ScCrTeO6 (P-31c) / r2SCAN+U, for its lowest face / specific surface energy 1.24 J m-2 / ionization potential of the surface 7.15 eV